{"compound": "Fe4SeS5", "space_group": "C2", "method": "SevenNet-0 (machine-learned potential)", "remark": "doubtful: it relaxed to a cell whose proportions differ from the given one's by over 8%", "V/N [A^3/atom]": 14.4}
{"compound": "Tm-Ni-Al compound Tm₂Ni₂Al", "space_group": "Immm", "method": "DFT-r2SCAN", "remark": "doubtful", "V/N [A^3/atom]": 18.2}
{"compound": "VMo2C2", "space_group": "R-3m", "method": "DFT-r2SCAN", "V/N [A^3/atom]": 11.0}
{"compound": "Hf3Zr3P2As2", "space_group": "Cm", "method": "DFT-HSE06", "V/N [A^3/atom]": 19.7}
{"compound": "La-Y-Al compound LaY₄Al₂", "space_group": "R-3m", "method": "DFT-PBEsol", "V/N [A^3/atom]": 27.1}
{"compound": "Zn₂Ba₄N₂SbAs", "space_group": "Pm", "method": "DFT-HSE06", "V/N [A^3/atom]": 27.5}
{"compound": "ordered Ga₀.₅Al₀.₅Te₀.₁₂₅Se₀.₃₇₅S₀.₅", "space_group": "P3m1", "method": "HSE06+D3", "V/N [A^3/atom]": 24.5}
{"compound": "TaCs₂Br₃ClI₂", "space_group": "Fmm2", "method": "r2SCAN+SOC", "V/N [A^3/atom]": 38.3}
{"compound": "Pd2Au2Zn", "space_group": "Fmmm", "method": "PET-OMAD-S (machine-learned potential)", "V/N [A^3/atom]": 15.1}
{"compound": "Ca3Mn2CoRu3P6", "space_group": "F222", "method": "DFT-PBEsol", "V/N [A^3/atom]": 15.0}
{"compound": "VFeCo4B8", "space_group": "C2/m", "method": "PET-OMat-S (machine-learned potential)", "V/N [A^3/atom]": 7.7}
{"compound": "Fe-Mn-Ni compound Fe₅Mn₂Ni₅", "space_group": "C2/m", "method": "MEAM (force field)", "V/N [A^3/atom]": 11.7}